hydroxylated anatase TiO2(001), with 4.7 terminal OH per nm², surface Ti atom (bonded to 6 O; 1.5 Å below the adsorbate-free surface's top heavy atom) beside intact adsorbed ClF3, coverage 0.78 per nm²; r2SCAN+rVV10 (remark: the real surface's full reconstruction is left out; partly dissociated, with a bond stretched by over 18%); shortest Ti–O bond length: 1.80 Å; longest Ti–O bond: 2.17 Å